Calculated properties

[DFT (r2SCAN)] Sr2Pd3Pt (R-3m): magnetization M = 0.0 μB per atom
[r2SCAN+rVV10] K2TlPb (I-42m): maximum plasma frequency = 4.46 eV, plasma frequency anisotropy ω_p,max/ω_p,mid = 2.1